ωB97M-V//ωB97X-D3(BJ) gives gaseous SnMeBr2 (name: dibromo(methyl)tin) a Sn 5p share of the orbital emptied by vertical ionization of 35 %, a Br 4p share of the orbital emptied by vertical ionization of 27 %, a Sn 5s share of the orbital emptied by vertical ionization of 20 %, a C 2p share of the orbital emptied by vertical ionization of 11 % and a root-mean-square radius of the orbital emptied by vertical ionization of 2.1 Å.

ωB97M-V//ωB97X-D3(BJ) gives gaseous SnMe2Et (name: ethyldimethyltin) a Sn 5p share of the orbital emptied by vertical ionization of 62 %, a C 2p share of the orbital emptied by vertical ionization of 15 %, a Sn 5s share of the orbital emptied by vertical ionization of 13 %, a H 1s share of the orbital emptied by vertical ionization of 6 % and a root-mean-square radius of the orbital emptied by vertical ionization of 1.9 Å.